Computed values

[r2SCAN] Ba2ZrTiO6 (Fm-3m), neutral Cu interstitial, 30-atom cell, from the pure elements: formation energy = 4.78 eV